DFT results

When a surface Mo atom (bonded to O and 10 Mo, and to N of the adsorbate; 1.0 Å below the adsorbate-free surface's top heavy atom; one of 2 alike) beside intact adsorbed ZrCp(NMe2)3 on Mo(110), with half a layer of O in threefold hollows (2×1) (coverage 0.89 per nm²) is calculated with r2SCAN ΔSCF on r2SCAN+rVV10 geometries (remark: its lab check passed, but had no case like this; at best metastable, as a reacted form is lower), the Mo 3d5/2 core-level binding energy relative to E_F (calibrated against one experimental peak) is 228.01 eV, the Mo 3d5/2 relative binding energy (substrate line set to zero) is 0.11 eV, the Mo 3d5/2 XPS shift due to initial-state effects, measured from the substrate's own peak is 0.29 eV and the relaxation contribution to the Mo 3d5/2 chemical shift with respect to the substrate peak is -0.18 eV.